According to GGA-PBE, MoTi2VO8 (Cmm2) has a magnetic moment of 0.25 μB per atom.